Simulation summary

compound	symmetry	case	functional	remark	d_min(O-B) [Å]	separation of the oxygen atom from the closest ideal O-neighboring boron lattice site [Å]
B2Nb	#191	oxygen interstitial defect, lowest-energy site, O coordinated by 2 B	r2SCAN meta-GGA	the real crystal is probably full of vacancies, unlike this ideal one	1.41	1.09